compound & space group & case & theory & remark & result \\
\hline
cubic diamond (C) & - & $\mathrm{Si_{C}}$-$\mathrm{V_{C}}$ complex, lowest-energy configuration for each charge state & DFT-r2SCAN & - & relaxation volume (charge -2, Fermi level at the valence band top) 3.1 Å³; relaxation volume (charge -2, Fermi level at the conduction band bottom) 1.5 Å³; slope of the formation energy with tensile biaxial strain in the (001) plane (charge -2, Fermi level at the valence band top) -157 meV/%; slope of the formation energy with tensile strain under uniaxial stress along [110] (charge -2, Fermi level at the valence band top, minimum over orientations) -246 meV/%; slope of the formation energy with tensile strain under uniaxial stress along [110] (charge -2, Fermi level at the valence band top, maximum over orientations) 90 meV/% \\
hexagonal La$_2$O$_3$ & P$\bar{3}$m1 & $\mathrm{In_{La}}$-$\mathrm{V_{La}}$ complex, most stable configuration on the diffusion path & DFT-HSE06 & a rival form or path lies close; not checked against measurements & relaxation volume (charge -3, Fermi level at the valence band top) 6.7 Å³; relaxation volume (charge -3, Fermi level at the conduction band bottom) 4.2 Å³ \\